Computed values

compound & symmetry & case & theory & calculated bandgap [eV] \\
\hline
Ga$_{3}$SSe$_{2}$ & P3m1, #156 & at 4 GPa & r2SCAN & 1.2 \\